Computed values

Compound; Space group; Functional; Result
AgAuCuVTe4; #16; r²SCAN+SOC; energy of mixing from Ag2CuVTe4 and Au2CuVTe4 in the P-42m structure -0.331 meV/atom
ordered BeSn0.5Ge0.5P2; #82; PBEsol; elastic Debye temperature 486.1 K